DFT results

1. bulk InP (F-43m) in which 3.7% of the phosphorus sites are occupied by tellurium (impurity density 7.3×10²⁰ cm⁻³), periodic dopant array, charge state q = 0, cell fixed to the undoped r2SCAN+rVV10 lattice, no SOC: TASK on r2SCAN geometries (remark: the same calculation in HSE06 missed its lab check) rise of the absorption edge (undoped host with as many electrons in rigid bands) 0.842 eV, optical effective mass (undoped host with as many electrons in rigid bands) 0.289 m_e, unscreened plasma energy (undoped host with as many electrons in rigid bands) 1.86 eV
2. GaN:Be (P6₃mc) with [Be] = 9.2×10²⁰ cm⁻³ (2.08% of Ga sites), without spin-orbit coupling, periodic arrangement of neutral dopant atoms, undoped bulk r2SCAN cell dimensions: TASK on r2SCAN geometries (remark: the same calculation in HSE06 missed its lab check) rise of the absorption edge 0.234 eV, optical effective mass of the holes 1.44 m_e, unscreened plasma energy 0.936 eV
3. Ge (Fd-3m) with Sb on 0.463% of the Ge sites (2.0×10²⁰ cm⁻³), periodic array of neutral dopants, at the undoped r2SCAN lattice, no spin-orbit coupling, conduction band edge taken at L: LAK on r2SCAN geometries (remark: the same calculation in HSE06 missed its lab check) rise of the absorption edge (undoped host with as many electrons in rigid bands) 0.170 eV, optical effective mass (undoped host with as many electrons in rigid bands) 0.152 m_e, unscreened plasma energy (undoped host with as many electrons in rigid bands) 1.36 eV
4. ZnO (hexagonal, P63mc) with 2.78% H occupancy on the O site (1.2×10²¹ cm⁻³), periodic impurity array (q = 0), undoped r2SCAN latt. params., site sym. 3m, w/o SOC: TASK on r2SCAN geometries (remark: the same calculation in HSE06 missed its lab check; another form is close in energy, and other methods may prefer it) rise of the absorption edge (undoped host with as many electrons in rigid bands) 1.281 eV, optical effective mass (undoped host with as many electrons in rigid bands) 0.460 m_e, unscreened plasma energy (undoped host with as many electrons in rigid bands) 1.88 eV